When TiTa3Co8Ga3Si (Pm-3m, No. 221) is calculated with r2SCAN meta-GGA, the root mean square Fermi velocity is 4.67 10⁵ m/s, the a-axis plasma energy ħω_p is 2.90 eV, the intraband plasma frequency for b-axis polarisation is 2.90 eV and the ω_p,c is 2.90 eV.

We ran r2SCAN meta-GGA on HfCo2Si2 (I4/mmm) and found that its root mean square Fermi velocity is 5.05 10⁵ m/s, its a-axis plasma energy ħω_p is 3.78 eV, its intraband plasma frequency for b-axis polarisation is 3.78 eV and its ω_p,c is 5.68 eV.

We ran r2SCAN meta-GGA on ScCo (Pm-3m) and found that its root mean square Fermi velocity is 5.12 10⁵ m/s, its a-axis plasma energy ħω_p is 3.52 eV, its intraband plasma frequency for b-axis polarisation is 3.52 eV and its ω_p,c is 3.52 eV.

When TmLu3Al8 (Pmmm, No. 47) is calculated with r2SCAN meta-GGA, the root mean square Fermi velocity is 7.52 10⁵ m/s, the a-axis plasma energy ħω_p is 4.15 eV, the intraband plasma frequency for b-axis polarisation is 6.07 eV and the ω_p,c is 4.23 eV.